Calculations on Au on Si's site next to interstitial O in diamond cubic Si [Fd-3m] (charge +1, Cs symmetry, atom: the defect's O, with 2 Si as neighbours) with DFT-r2SCAN yield a single-atom (Einstein) wavenumber (stiffest axis, with all other atoms held) of 965 cm-1, a single-atom (Einstein) wavenumber (middle axis, with all other atoms held) of 231 cm-1 and a single-atom (Einstein) wavenumber (softest axis, with all other atoms held) of 157 cm-1.